Calculated properties

Calculations on a 6-layer stack of WS2 in AbA BcB CaC BcB CaC AbA stacking (sites lettered from the bottom, anions in capitals) with r²SCAN+rVV10 yield a separation of the closest atomic planes of layers 1 and 2 (numbered bottom to top) of 3.131 Å, a separation of the closest atomic planes of layers 2 and 3 (numbered bottom to top) of 3.119 Å, a separation of the closest atomic planes of layers 3 and 4 (numbered bottom to top) of 3.118 Å, a separation of the closest atomic planes of layers 4 and 5 (numbered bottom to top) of 3.120 Å and a separation of the closest atomic planes of layers 5 and 6 (numbered bottom to top) of 3.131 Å.